Computed values

[Ru(C6H4NO2)(H2O)4]²⁺ complex in water, octahedral, doublet, ligand bound by 1 carboxyl O and 1 ring N; ligand, in any protonation state: picolinate
functional: B3LYP-D4/C-PCM with no outer waters
Ru–O_carboxyl bond distance: 1.972 Å
length of the bond between Ru and the ring N of the ligand: 2.033 Å
length of the shortest Ru–OH₂ bond: 2.040 Å
longest Ru–OH2 bond length: 2.136 Å

aqueous [Ru(C2H4NO2)2(H2O)2]⁺, octahedral, doublet, ligand bound by 2 amine N and 2 carboxyl O; ligand, in any protonation state: glycinate
functional: B3LYP-D4/C-PCM with no outer waters
Ru–O_carboxyl bond distance: 1.983 Å
Ru–N coordination bond length for the ligand's amine group: 2.112 Å
d(Ru–OH2): 2.098 Å

[Ru(C5H10NO2S)(H2O)3]²⁺ complex in water, octahedral, doublet, ligand bound by 1 amine N, 1 carboxyl O and 1 thioether S; ligand, in any protonation state: L-methioninate
functional: B3LYP-D4/C-PCM with no outer waters
Ru–O_carboxyl bond distance: 1.974 Å
Ru–N coordination bond length for the ligand's amine group: 2.074 Å
bond length from Ru to the ligand's thioether S: 2.332 Å
length of the shortest Ru–OH₂ bond: 2.076 Å
longest Ru–OH2 bond length: 2.144 Å